DFT results

compound, space group, case, functional, result
Ba2GeTe3, "P-3m1, #164", -, mBEEF, mean electron effective mass 0.30 m_e
Cs2CeCl6 (dicesium cerium hexachloride), "P-3m1, #164", -, PBEsol, elastic constant C33 20.76 GPa; elastic constant C44 5.20 GPa; Poisson's ratio (Hill average) 0.292; longitudinal speed of sound in a polycrystal 2.503 km/s; transverse speed of sound in a polycrystal 1.356 km/s; elastic Debye temperature 142.2 K
Sn2Si4GeC, "Pm, #6", at 3 GPa, r2SCAN, density of states within about 0.2 eV of the Fermi level 0.083 states/eV per atom
Pb7SnS6Se2, P2/m, -1.5% biaxial strain in the (100) plane, PBEsol, computed band gap 0.0 eV